When [B(H3SiO4)2(OH)] (solvent: water) (trigonal planar, singlet, ligand bound by 2 O, protonated at O ×6; ligand, in any protonation state: silicate) is calculated with B3LYP-D4/C-PCM with no outer waters, the B–O(ligand) bond length is 1.372 Å and the d(B–OH) is 1.364 Å.
We ran HSE06-D3(BJ) on r2SCAN+rVV10 geometries on single C atom on free-standing 1L h-BN with a 5-7-7-5 Stone–Wales defect (as landed from above on the face-asymmetric relaxed defect (upper side defined)) (remark: bonds of the sheet break open; the atom heals the defect) and found that its largest antiparallel local magnetic moment (magnitude, within the PAW sphere) is 0.18 Bohr magnetons, its m_max in the PAW sphere is 0.32 Bohr magnetons and its calculated electronic bandgap at the Gamma point (periodic sheet, 72 atoms) is 2.01 eV.
We ran harmonic transition-state theory on r2SCAN+rVV10//rev-vdW-DF2 on the surface step TiI4* + SiI3* → TiI3* + SiI4* at the Si-terminated (210) surface of TiSi (axes b < c < a) (remark: the same calculation in rev-vdW-DF2 missed its lab check on barriers; an adsorbate has partly split; further bonds break past the saddle) and found that its log10 of the forward rate constant in s⁻¹ at 200 °C, per site at unit coverages is 7.8, its log10 of the forward rate constant in s⁻¹ at 300 °C, per site at unit coverages is 8.7, its log10 of the forward rate constant in s⁻¹ at 400 °C, per site at unit coverages is 9.3 and its log10 of the site-normalized backward rate constant in s⁻¹ at unit coverages, 300 °C is 8.7.
When the band of the symmetric C-H stretch of CH3 bonded to C (one mode per cell) at the reacting site after the step N-H* + Si(nPr)(OMe)3 → N-Si(nPr)(OMe)2* + MeOH on (0001) surface of β-Si3N4 bearing 6.0 NH2 and 6.0 NH per square nanometer (1.5 nm² supercell) is calculated with r2SCAN+rVV10 (remark: not checked against measurements; the product may have lower forms), the out-of-plane IR intensity per cell is 3.3 km/mol.
When the reaction O-W(NtBu)2(NMe2)* + NH2 → O-W(NtBu)2(NMeCH2)* + NH3 (hydrogen abstraction by a radical; following O-H* + W(NtBu)2(NMe2)2 → O-W(NtBu)2(NMe2)* + HNMe2; the grafted W is bonded to one O of the surface) on α-cristobalite SiO2(101) surface with 4.9 single silanol groups/nm² (1.63 nm² surface cell) is calculated with r2SCAN+rVV10, the saddle-point distance R(N···H) of the bond formed in the reaction is 1.47 Å, the saddle-point distance R(C···H) of the bond broken in the reaction is 1.21 Å and the lower limit on ν_i of the TS imaginary mode is 591 cm-1.
We ran harmonic transition-state theory on optB88-vdW//rev-vdW-DF2 on SiICH2CHCH2* → CH2CHCH2* + SiI* on Co/Si-terminated CoSi2(110) (remark: the same calculation in rev-vdW-DF2 missed its lab check on barriers; the surface itself rearranges) and found that its log10 k_fwd (s⁻¹) at 200 °C is 1.7, its log10 k_fwd (s⁻¹) at 300 °C is 3.7 and its log10 k_fwd (s⁻¹) at 400 °C is 5.1.
When the gas-phase ligand exchange MoH2Cl3 + SiH4 → MoH3Cl2 + SiH3Cl is calculated with ωB97M-V on a saddle from the learned potential OrbMol-v2 (remark: not checked against measurements; DFT didn't confirm this saddle), the TS electronic energy relative to isolated reactants (doublet surface) is 54.9 kJ mol⁻¹.
When the reaction Hf(N(CH3)2)4* → Hf(N(CH3)2)3* + N(CH3)2* on Si-terminated HfSi(210) (axes b < c < a) is calculated with harmonic transition-state theory on r2SCAN+rVV10//rev-vdW-DF2 (remark: the same calculation in rev-vdW-DF2 missed its lab check on barriers), the log10 k_fwd (s⁻¹) at 200 °C is 8.0, the log10 k_fwd (s⁻¹) at 300 °C is 8.9, the log10 k_fwd (s⁻¹) at 400 °C is 9.5, the log10 of the site-normalized backward rate constant in s⁻¹ at unit coverages, 300 °C is 2.5 and the log10 of the reactive sticking coefficient at 300 °C is 0.0.
We ran DFT-r2SCAN on an O atom (bonded to 2 Ga and 1 Zn; to 2 Ga and 2 Zn without the defect; 2.70 Å from the defect) at interstitial H (charge -1; as H on metal; nearest metals In at 1.9 Å, Ga at 1.9 Å, Zn at 2.6 Å, Ga at 2.8 Å and Zn at 3.1 Å) in amorphous In-Ga-Zn oxide (In:Ga:Zn = 1:4:1) (remark: such values missed their lab check; a learned potential made the glass; usually not the lowest form at this charge; includes a lasting rearrangement of the glass) and found that its oxygen-17 quadrupolar coupling C_Q is 5.31 MHz and its EFG tensor asymmetry is 0.50.
When Cu_Ga in zincblende gallium monophosphide [F-43m] (charge 0, spin 1, about C3v symmetry, nucleus: Ga with 4 P at 2.36 to 2.38 Å, 3.81 Å from the atom with the most spin, mean of 6 alike) is calculated with PBEsol on HSE06 geometries (remark: sensitive to the k-mesh), the spin-up minus spin-down electron count in the atom's Voronoi cell is 0.016 electrons.
When an O atom (bonded to 1 In and 2 Ga at 1.86 to 2.33 Å) in indium gallium oxide (amorphous, 1 In per 1 Ga) (quenched structure 6, no defects) is calculated with r2SCAN with semicore states (remark: such values missed their lab check; a learned potential made the glass), the oxygen-17 quadrupolar coupling C_Q is 5.11 MHz.
We ran rev-vdW-DF2//r2SCAN+rVV10 on the etch step CH2F2(g) → CH2F (on 1 Hf and 1 O) + F (on 2 Hf), with the surface's Hf-O parted (CH2F2 breaking its C-F bond) on bare monoclinic HfO2(001) (1.06 nm² cell) (remark: not checked against measurements; the surface is metastable, as it has a lower form) and found that its E_ads of the reactant prior to reaction (more negative = stronger binding) is -0.61 eV and its reaction energy referenced to the separated reactants is -3.05 eV.
We ran RPBE//rev-vdW-DF2 on the reaction of adsorbed Ir(CH2CHCH2)3 with adsorbed O to give adsorbed Ir(CH2CHCH2)2(CH2CHCH) and adsorbed OH on Ir(211) pre-covered with 7.7 O atoms per nm² (1.82 nm² surface supercell) (remark: a lower path, on which other bonds change too, may exist; it binds differently on the clean surface; the clean surface's cell may differ in width) and found that its change in transition-state energy from the clean surface, with both energies relative to the gas is 5.04 eV.
We ran r2SCAN ΔSCF on r2SCAN+rVV10 geometries on a Mo atom (bonded to 6 C, and to 2 Ta of the surface) of intact adsorbed Mo(CO)6 on pristine tantalum (110) substrate (surface coverage 0.81 nm⁻²) (remark: not checked against measurements; less sure for a transition metal in a compound) and found that its Mo 3d5/2 core-level shift vs. Mo bonded to 6 C in gaseous molybdenum hexacarbonyl (adsorbate-free surface work function added) is -1.85 eV, its initial-state part of the Mo 3d5/2 shift (relative to Mo bonded to 6 C in gaseous hexacarbonylmolybdenum, after adding the adsorbate-free surface's work function) is 0.82 eV and its final-state (screening) part of the Mo 3d5/2 shift (relative to Mo bonded to 6 C in gaseous hexacarbonylmolybdenum, after adding the adsorbate-free surface's work function) is -2.67 eV.
When La_Hf-W_Hf in ordered Hf0.5Zr0.5O2 [Pc] (polar orthorhombic phase, Hf and Zr in alternate (001) planes, charge +1, atom: W with 7 O at 1.81 to 2.23 Å, part of the defect) is calculated with PBEsol ΔSCF on r2SCAN geometries (remark: such values missed their lab check, which had only other elements), the W 4f core-level binding energy shift relative to substitutional W on the Hf site in charge state +2 is -0.16 eV.
When the reaction CH2CCHC(CH)O* → CH2CCHCO* + CH* on Al/Ru-terminated RuAl(110) is calculated with rev-vdW-DF2 (remark: not checked against measurements), the reaction energy relative to isolated adsorbed species, without coadsorbate interactions is -0.32 eV.
When Hf_Al-O_i in α-aluminum(III) oxide [R-3c] (minimum-energy configuration at every charge state) is calculated with DD-r2SCAN (remark: the supercell may bias an open shell's anisotropy; not checked against measurements), the P_min (q = +2, E_F at VBM), lowest principal value of the elastic dipole tensor P_ij (P > 0 for expansion) is 26.9 eV, the intermediate principal value of the elastic dipole tensor (positive = expansive) for charge state +2, Fermi level at the VBM is 28.2 eV and the largest principal elastic dipole component, q = +2, Fermi level referenced to and set at the VBM (positive sign for lattice dilation) is 46.8 eV.
We ran HSE06-D3(BJ) on r2SCAN+rVV10 geometries on one O2 molecule on suspended graphene containing a double vacancy whose 4 edge atoms are replaced by O (physisorbed) and found that its total spin moment M_s is 2 Bohr magnetons.
We ran ωB97M-V/SMD//B3LYP-D4 with 12 explicit outer waters on [Hg(C5H7O2)(H2O)3]+ (solvent: water) (roughly seesaw, singlet, ligand bound by 1 C; ligand, in any protonation state: acetylacetonate) and found that its total intrinsic atomic orbital (IAO) charge on the outer waters is 0.11 e.
When Zn/Ge co-doped zinc-blende GaN (16.7% Zn and 16.7% Ge, as fractions of cation sites) (unstressed, disorder represented by a single Ga32Zn8Ge8N48 quasirandom cell) is calculated with DFT-PBEsol (remark: the same calculation in HSE06 missed its lab check), the calculated VBM–CBM gap (counting any defect levels) is 1.10 eV.
We ran DFT (LDA) on a bilayer of GaSe-type GaInSe2 (Se-Ga-In-Se from the bottom) in AbbA CbbC stacking (sites lettered from the bottom, anions in capitals) (remark: not checked against measurements) and found that its vacuum-aligned VBM (upper-side vacuum) is -5.907 eV and its CBM energy referenced to the top-surface vacuum level is -4.893 eV.
We ran RPBE//rev-vdW-DF2 on the elementary step H2* → 2H* on Rh(211) in the presence of 2.2 acac* per nm² (1.78 nm² cell, acac: acetylacetonate) (remark: it may split as it lands) and found that its activation energy from the adsorbed reactant is 0.03 eV.
We ran DFT-r2SCAN on CuInP2Se6 (monolayer, CuInP2S6-type) (+2% in-plane biaxial strain, relaxation started from the polar phase, upward polarization) (remark: not checked against measurements) and found that its calculated VBM–CBM gap is 1.21 eV.
When an excess chlorine atom in a-W4N (results from individual cells averaged) is calculated with r2SCAN on a learned potential's geometries (remark: an unconverged hop may be higher; a learned potential made the glass), the average hop distance along the lowest-barrier percolating path is 1.1 Å.